| compound | case | observed | method | remark | result |
|---|---|---|---|---|---|
| SiGe(110) with a LiGa(111) overlayer | - | - | r2SCAN+rVV10 | - | shortest distance across the interface 2.44 Å; interface dipole barrier -1.71 eV |
| RhZr on amorphous Al2O3 | - | - | DFT (r2SCAN) | a learned potential made the glass; this method failed a lab check: effective work function on HfO₂ | WF_eff 3.814 eV |
| a-Al2O3–crystalline Hf3Cd interface, with 4.5 O/nm² at the interface | - | - | r2SCAN with HSE06 band edges | a learned potential made the glass; doubtful | hole Schottky barrier 4.644 eV |
| interstitial bromine at the interface of GaAs grown on (001)-oriented germanium | sheet concentration of 1.55×10¹⁴ atoms/cm² | - | DFT (r2SCAN) | another sort of site lies lower | energy change on moving from the main interface site to an interstitial site in the bulk of germanium 0.07 eV; interstitial site energy at the interface, referenced to the main interface site 0.00 eV |
| indium arsenide (100) with a magnesium germanium arsenide (001) overlayer | - | - | hybrid DFT (HSE06) | not checked against measurements | valence band lineup (MgGeAs2 measured from InAs) -0.20 eV; conduction band lineup (MgGeAs2 measured from InAs) 1.04 eV |
| LaNi3/gallium nitride (0001) | - | - | r2SCAN with HSE06 band edges | this method failed its lab check | electron Schottky barrier 0.64 eV; hole Schottky barrier 2.52 eV |
| Im-3m Nb(110) on Pnnm FeAs2(101) | - | - | r2SCAN+rVV10 | - | shortest distance across the interface 2.49 Å; interface dipole barrier -0.06 eV |
| titanium diantimonide/germanium(001) | - | - | DFT (r2SCAN) | - | specific interfacial energy 0.88 J m⁻² |
| LaIn0.5Sc0.5O3/lanthanum scandate heterostructure grown on LaIn0.5Sc0.5O3(001) | - | - | a dielectric-dependent hybrid with spin–orbit coupling | - | valence band lineup (LaIn0.5Sc0.5O3 measured from LaScO3) 0.092 eV; calculated Eg(LaSc0.5In0.5O3) 6.361 eV; calculated Eg(LaScO3) 6.126 eV |
| Ag(111) on MgWO4(010) (wolframite structure) | - | - | r2SCAN+rVV10 | - | interface distance d_int 2.60 Å |
| LaSc0.5In0.5O3/BaSnO3 on Ba0.5Pb0.5ZrO3(001) | - | - | a dielectric-dependent hybrid with spin–orbit coupling | - | valence band lineup (LaSc0.5In0.5O3 measured from BaSnO3) 0.446 eV; calculated Eg(LaSc0.5In0.5O3) 6.175 eV; calculated Eg(BaSnO3) 2.824 eV |
| lutetium pyrosilicate (110) with a LiPb(10-11) overlayer | - | - | r2SCAN+rVV10 | this method failed a lab check: work of separation | W_sep 0.88 J m⁻² |
| SrTiN2(001) with a cobalt monosilicide (100) overlayer | - | - | r2SCAN+rVV10 | this method failed a lab check: work of separation | W_sep 1.18 J m⁻² |
| manganese telluride (11-20) with a titanium monosilicide (001) overlayer | - | - | r2SCAN+rVV10 | - | shortest distance across the interface 2.61 Å; interface dipole barrier -0.64 eV |
| KSmS2(10-14) with a LaPd3(100) overlayer | - | - | r2SCAN+rVV10 | - | shortest distance across the interface 2.70 Å; interface dipole barrier 1.27 eV |
| a-TiZrO4/4H-SiC stack | - | - | r2SCAN with hybrid band edges | a learned potential made the glass; this method failed a lab check: barrier for electrons | conduction band discontinuity (TiZrO4 relative to 4H-SiC) -0.161 eV |
| hexagonal molybdenum ditelluride (0001) with a ScAlN2(100) [wurtzite (11-20)] overlayer | - | - | r2SCAN+rVV10 with HSE06 band edges | - | valence band lineup (ScAlN2 measured from MoTe2) 0.08 eV; conduction band lineup (ScAlN2 measured from MoTe2) 3.08 eV |
| VFeSb(100) with a copper zinc germanium selenide (001) overlayer | - | - | r2SCAN+rVV10 | - | W_sep 2.29 J m⁻²; shortest distance across the interface 2.37 Å; interface dipole barrier 0.92 eV |
| ZrC on GaAs(001) | - | - | r2SCAN with HSE06 band edges | this method failed a lab check: a barrier's change between two contacts on one III–V crystal; this method failed a lab check: a barrier's change between two nitrides or other such compounds on Si or Ge | electron Schottky barrier 0.12 eV; hole Schottky barrier 1.10 eV |
| V2GaC(0001)/Ba2ZrO4(001) interface | - | - | r2SCAN+rVV10 with HSE06 band edges | this method failed a lab check: a barrier's change between two metals on one substrate | electron Schottky barrier 0.16 eV; hole Schottky barrier 4.45 eV |
| Cl interstitial at the ScSi(010)/Si(001) interface | sheet concentration of 1.69×10¹⁴ atoms/cm² | - | hybrid DFT (HSE06) | another sort of site lies lower; a lone dopant may differ; an idealized interface; the same calculation in r2SCAN failed its lab check | energy change on moving from the main interface site to an interstitial site in the bulk of silicon 1.79 eV; interstitial site energy at the interface, referenced to the main interface site 0.00 eV; interstitial energy in the ScSi interior with respect to the main interface site 0.09 eV |
| Zn0.0625Mg0.9375S/Ge on GaAs(110) | - | - | HSE06 with spin–orbit coupling | this method failed a lab check: barrier for electrons | conduction band lineup (Ge measured from Zn0.0625Mg0.9375S) -0.474 eV |
| AlInAs2(100) [zincblende (110)] with an aluminum arsenide (110) overlayer, fit 2 | - | - | hybrid DFT (HSE06) | not checked against measurements | valence band lineup (AlAs measured from AlInAs2) -0.49 eV; conduction band lineup (AlAs measured from AlInAs2) 0.07 eV |
| ZrZn2/4H-SiC(000-1) | - | - | DFT (r2SCAN) | - | specific interfacial energy 0.86 J m⁻² |
| MoIr/zinc oxide (0001) | - | - | r2SCAN with HSE06 band edges | this method failed its lab check | electron Schottky barrier 0.64 eV; hole Schottky barrier 1.86 eV |
| rhombohedral indium monoselenide (0001) with a copper aluminum diselenide (110) overlayer | - | - | r2SCAN+rVV10 | - | W_sep 0.18 J m⁻²; shortest distance across the interface 3.51 Å; interface dipole barrier -0.04 eV |
| a-ZrO2–Pt3Hf interface | - | - | DFT (r2SCAN) | a learned potential made the glass | Φm,vac (separated metal slab) 4.464 eV; unrelaxed work of separation 2.142 J m⁻² |
| SiGe(110) with an yttrium platinum antimonide (110) overlayer | - | - | r2SCAN+rVV10 | - | W_sep 1.83 J m⁻²; shortest distance across the interface 2.39 Å; interface dipole barrier -1.09 eV |
| monolayer MoS2 on Ti(0001) | - | - | r2SCAN+rVV10 | - | unrelaxed work of separation W_sep 2.446 J m⁻²; vertical distance between the monolayer and the surface 2.09 Å; work function Φ of the contact 4.656 eV; vacuum level shift on adding the 2D layer 0.290 eV |
| AlN/GaN on AlN(0001) | - | the interface of GaN with AlN: conduction band offset 2.1 eV (in size) | HSE06 with spin–orbit coupling | - | conduction band lineup (GaN measured from AlN) -1.416 eV; calculated Eg(AlN) 5.636 eV; calculated Eg(GaN) 3.325 eV |
| ditantalum silicide (101) with a neodymium monoselenide (100) overlayer | - | - | r2SCAN+rVV10 | - | W_sep 1.85 J m⁻²; shortest distance across the interface 2.68 Å; Φ(NdSe) − Φ(Ta2Si) -1.44 eV |
| tetragonal hafnium oxide (001) with a Ta6S(10-1) overlayer | - | - | r2SCAN+rVV10 | this method failed a lab check: work of separation | W_sep 2.21 J m⁻² |